First-principles data

1. Cd$_2$Se$_3$Zn in Imm2, no. 44, iron-for-zinc substitution ($\mathrm{Fe_{Zn}}$): hybrid DFT (HSE06) ε(+/0) − E$_v$ 0.33 eV, E$_c$ − ε(+/0) 1.38 eV
2. La3SbS6 in Cmc21, Sb on La's site, site 8b at 0.19 0.4 0.08: DD-RSH-CAM (remark: further charges may be stable) ε(2+/+) − E$_v$ 0.56 eV, E$_c$ − ε(2+/+) 1.63 eV, ε(+/0) − E$_v$ 0.66 eV, E$_c$ − ε(+/0) 1.52 eV
3. half-Heusler TiPtGe in F-43m: r2SCAN with HSE06 band edges p-type pinning energy E$_{pin}$(p) − E$_{VBM}$ -0.29 eV, n-type pinning energy below the conduction band minimum 0.02 eV
4. Bi2TeS2 in R3m, self-trapped hole: r2SCAN+rVV10 (remark: no self-trapped carrier was found) E$_{trap}$ 0.00 eV
5. O$_2$TeY$_2$ in I4/mmm, no. 139, interstitial hydrogen ($\mathrm{H_{i}}$), optimal growth conditions for forming the defect: r2SCAN with HSE06 band edges E$_{form}$ (E$_F$ at midgap) 1.39 eV
6. orthorhombic CaO$_6$Ta$_2$(100) surface, terminated by 2 O, with Ca beneath, from the bulk band edges: DFT (r2SCAN) EA 3.54 eV
7. P$_3$STe$_4$Y$_8$(10$\bar{1}$1) surface in R$\bar{3}$m, no. 166, terminated by 2 Y, with P$_2$Te$_2$ beneath: r2SCAN+rVV10 work function 2.89 eV
8. MgW$_{0.5}$Mo$_{0.5}$O$_4$ in P2/c, no. 13, randomly mixed alloy: hybrid DFT (HSE06) calculated band-gap energy 4.20 eV